formula; space group; system; theory; result
Ti2BiAlO6; P4/mmm; -; MACE-MPA-0 (machine-learned potential); average volume per atom 12.4 Å^3/atom
Sr4LaMn5O15; C2/m; -; PBE+U; largest on-site spin moment 3.310 μB
rhombohedral AuInO2; R-3m, no. 166; -; r2SCAN+rVV10; "C33 365.5 GPa; C44 13.61 GPa; Hill-averaged Poisson ratio 0.392; longitudinal sound speed in the polycrystalline material 4.425 km s⁻¹; transverse acoustic velocity v_T in polycrystalline form 1.869 km s⁻¹; Debye temperature Θ_D from the average sound velocity 257.0 K"
trigonal PbZnSSe; P3m1, no. 156; ε_[1-100] = +0.75%, uniaxial; PBE+D3(BJ); "E_strain 0.249 meV atom⁻¹; uniaxial normal stress (compression negative) 0.480 GPa"